DFT results

β-PbO [Pbcm], sheet, 1 layer by PBE+rVV10L -> E_vac − E_CBM 2.1 eV
GeSiO₄ [Cmmm], (010) slab, d_slab = 6.1 Å by HSE06@PBE -> E_vac − E_CBM 5.1 eV
InGaAl₂P₄ [Cm], (010) slab, d_slab = 9.8 Å by DFT-PBE -> E_vac − E_CBM 4.5 eV
CsRbH₂ [R3̄m], (112̄0) slab, d_slab = 4.4 Å by WC -> E_vac − E_CBM 0.8 eV
BiSb3Se4Te2, sheet by DFT-PBEsol -> E_vac − E_CBM 4.7 eV
SrH₂, (001)-oriented slab, ~14 Å thick, outermost H replaced by Br by DFT-PBE -> E_vac − E_CBM 2.6 eV
GaAlTe2, sheet by revPBE (remark: doubtful) -> E_vac − E_CBM 3.3 eV
PbCdSTe [R3m], (11-20) surface, 8.5 Å film by DFT-PBEsol -> E_vac − E_CBM 3.6 eV